Simulation summary

Calculations on the band of the twist of SiH2 bonded to C and Si (one mode per cell) at the reacting site after the step Si2H6(g) → Si2H5* + H* (at the two atoms of one dimer (bare Si and bare C)) on clean Si(001)-2×1 (2.4 nm² cell) with rev-vdW-DF2 (remark: not checked against measurements; the product may have lower forms) yield an integrated IR absorption intensity per cell, polarised along the surface normal of 1.0 km/mol.

With rev-vdW-DF2, we obtain for the band of the O-H stretch of hydrogen-bonded OH bonded to Si (one mode per cell) on amorphous SiO2 with 2.1 OSiMe3/nm² and 2.1 OH/nm² (in-plane cell area of 1.5 nm²) (remark: not checked against measurements; one small patch, and a learned potential made the glass) an integrated IR absorption intensity per cell, polarised along the surface normal of 29 km/mol.